Computed values

an O vacancy near the interface of amorphous ZrO2 on amorphous Al2O3, 0.1 Å into the amorphous Al2O3 from interface 1, at a site bonded to 1 Al + 2 Zr by HSE06 (remark: one site in one model; one charge is only metastable; the glass itself may hold the carrier; this method missed its lab check; includes rebonding) -> vertical level above valence band of amorphous ZrO2 (charge -2 to -1) 4.34 eV, relaxation energy after the vertical transition (charge -2 to -1) 0.75 eV, mass-weighted displacement ΔQ between the charge states (-1/-2) 2.8 amu^½ Å